{"compound": "zincite (zinc oxide)", "system": "Na–Al complex (NaZn–AlZn), C1-symmetric defect with net charge 0", "method": "HSE06 at r²SCAN's lattice", "average distance between the defect Al atom and 4 neighboring O atoms [angstrom]": 1.782}